First-principles data

Q: What does DFT-PBE give for Fe₂Pt₂Cu₃ [I4/mmm]?
A: The density of states within about 0.2 eV of the Fermi energy is 0.578 states/eV per atom, the degree of spin polarisation around EF is -39.92 % and the largest local spin magnetic moment μ_spin is 2.846 Bohr magnetons.

Q: What does DFT-PBE give for M'-yttrium tantalate (+6.75% shear strain between [010] and [100])?
A: The total energy per atom referenced to zero strain is 11.35 meV atom⁻¹ and the shear stress τ is 4.210 GPa.